Computed values

CaPdSi3 [Cmmm] by PET-OMat-S (machine-learned potential) (remark: without LO-TO splitting) -> top optical phonon 466 cm-1
C52H62Si2 [P-1] by r2SCAN+D3(BJ) (remark: without LO-TO splitting) -> top optical phonon 3219 cm-1
SnSe, sheet by SevenNet-0 (machine-learned potential) (remark: without LO-TO splitting) -> top optical phonon 147 cm-1
Mg3STe2 [P3m1] by GAM (remark: without LO-TO splitting) -> top optical phonon 372 cm-1